{"compound": "B1 Ir2 Ru1 Sc1", "space_group": "P4/mmm, tetragonal", "system": "Mössbauer signal from 193Ir nuclei", "method": "r2SCAN", "quadrupole splitting (Ir) [mm/s]": -2.66, "field gradient Vzz (Ir) [×10²¹ V/m²]": -15.8, "field gradient's asymmetry (Ir)": 0.76}
{"compound": "Sb2Te(0001)/BAs(111)B junction", "method": "r2SCAN+rVV10", "remark": "this method failed a lab check: work of separation", "work of separation [J/m²]": 0.58}
{"compound": "Fe3Ga2", "space_group": "C2/m", "method": "r2SCAN", "magnetic moment [μB per atom]": 1.50}
{"compound": "In0.1875Ga0.8125N/GaN heterojunction grown on ZnO(10−10)", "method": "HSE06 + SOC", "remark": "this method failed a lab check: barrier for holes", "hole barrier from the first layer into the second [eV]": 0.053}